Al3BiIn3P5 (Cm, No. 8) was studied in HISS, where its m_e* equals 0.20 m0. Within DFT (PBEsol), NbPd (Pmma, No. 51) is found to have a Poisson's ratio from the Hill-averaged bulk and shear moduli of 0.352, a longitudinal sound speed in the polycrystalline material of 5.404 km s⁻¹, a v_t (polycrystal) of 2.583 km s⁻¹ and a Debye temperature from elastic wave velocities of 344.6 K. Within DFT (PBEsol), K2Li2O4Th (C2/m, No. 12) is found to have a lowest ω_opt(Γ) (< 0 if imaginary) of 80.00 1/cm, an ε_∞ (isotropic average) of 3.223 and a zero-frequency electronic refractive index (directional average) of 1.795. GaNi2Zr3 (P4/mmm, No. 123) was studied in DFT (PBEsol), where its lowest ω_opt(Γ) (< 0 if imaginary) equals 62.26 1/cm.